Calculated properties

| Compound | Case | Theory | Remark | Bader charge on Zn at the site of attack [e] | Bader effective charge of the departing O atom [e] | QTAIM charge of the molecule's attacking H atom [e] | Bader charge of the transferred hydrogen [e] |
|---|---|---|---|---|---|---|---|
| amorphous InGaZnO4 | reaction Zn-O + H2 → Zn-H + H-O of one molecule with one Zn-O bond, at one 1.97 Å bond picked for a low transition state, with the attacked Zn bonded to 4 O, and the leaving O to 2 Zn and 2 In at angles of 84°, 113° and 166° to the bond, in the product | r²SCAN+rVV10 | a learned potential made the glass; other bonds change too; reducing the cations instead may be far more favourable | 1.19 | -1.31 | -0.32 | 0.63 |